First-principles data

| Compound | System | Method | Remark | Result |
|---|---|---|---|---|
| BaZrO3 perovskite with 2 N on O sites and 1 oxygen vacancy per 8 f.u. | lowest in energy of the configurations tested, no applied stress, space group Pm, referred to pseudocubic axes a ≤ b ≤ c | PBEsol on r2SCAN+rVV10 geometries | not checked against measurements | mean Born dynamical charge of barium in the a direction 2.72 e; site-averaged b-axis Born effective charge of barium 2.65 e; avg. Ba Born effective charge (BEC, cc component) 2.80 e; mean Born dynamical charge of zirconium in the a direction 5.84 e; site-averaged b-axis Born effective charge of zirconium 6.05 e; avg. Zr Born effective charge (BEC, cc component) 5.46 e |
| perovskite BaTiO3 with 1 Ga and 1 Ta both substituting for Ti per 8 formula units | zero-stress geometry with Cm symmetry, lowest-energy atomic arrangement found, axes chosen so that apc ≤ bpc ≤ cpc | PBEsol on r2SCAN+rVV10 geometries | not checked against measurements | mean Born dynamical charge of barium in the a direction 2.79 e; site-averaged b-axis Born effective charge of barium 2.79 e; avg. Ba Born effective charge (BEC, cc component) 2.83 e; mean Born dynamical charge of titanium in the a direction 6.25 e; site-averaged b-axis Born effective charge of titanium 6.25 e; avg. Ti Born effective charge (BEC, cc component) 6.00 e |